WMo4S10 (Cm, No. 8), atomically thin sheet, number of layers: 2
functional: optB88-vdW
theoretical direct band gap: 1.611 eV
lab value: Mo0.8W0.2S2 (alloy, P63/mmc): optical gap 1.82 eV (monolayer, PL emission energy, photoluminescence)